When Ba2Ag2SO3 in Fmmm is calculated with r²SCAN, the mean distance from S to its 2 nearest neighbours is 2.352 Å.
When Mg2Au4SeS7 in P1 is calculated with HSE, the mean distance from S to its 2 nearest neighbours is 2.360 Å.
We ran r²SCAN on MgBe2S3 in Cc and found that its mean distance from S to its 2 nearest neighbours is 2.129 Å.
We ran r²SCAN on K2Tl2Se3S in Fmm2 and found that its mean distance from S to its 2 nearest neighbours is 2.587 Å.
When SiSeS in P21 is calculated with HSE06+D3, the mean distance from S to its 2 nearest neighbours is 2.134 Å and the mean distance from Se to its 2 nearest neighbours is 2.270 Å.
When Rb2K2Au4SeS3 in Imm2 is calculated with r²SCAN (remark: doubtful: two programs disagree under PBEsol), the mean distance from S to its 2 nearest neighbours is 2.320 Å.
When K2PdS3 in C2/m is calculated with HSE, the mean distance from S to its 2 nearest neighbours is 2.444 Å.
We ran r²SCAN on CaAl2Se3S in Ccc2 and found that its mean distance from S to its 2 nearest neighbours is 2.263 Å.